Crystal	Space group	System	Theory	Result
LiTiVO4	Cmcm	-	hybrid DFT (HSE06)	calculated band gap E_g 2.6 eV
Al2ZrO5	Cmcm	-	hybrid DFT (HSE06)	calculated band gap E_g 6.5 eV
YReFe2B2	R-3m	-	DFT (r2SCAN)	formation energy per atom -0.3 eV per atom
Au2Mo3O12	I-4	-	the learned potential PET-MAD, at its own relaxed structure and not DFT's	volume after relaxation with a machine learning potential 16.75 Å³/atom; formation energy ΔE_f with structures relaxed and evaluated by a machine-learned interatomic potential -1.305 eV per atom; energy relative to competing phases from a machine-learning potential at its own optimized geometries 187 meV/atom
Ba2HfSe4	Cmce	non-spin-polarized	DFT (r2SCAN)	calculated density 5.82 g/cc; crystal binding energy relative to isolated atoms 4.97 eV per atom
PdTaBO6	P2/c	-	DFT (r2SCAN)	calculated density 7.19 g/cc; decomposition energy ΔE_d (compound minus competing phases) 44 meV/atom; crystal binding energy relative to isolated atoms 5.98 eV per atom
NaBiSn2Te4	P4/mmm	(001)-oriented surface	r2SCAN+rVV10	E_surf 0.3 J/m^2
hexagonal FeInO3	P63/mmc	-	r2SCAN+U	calculated density 6.14 g/cc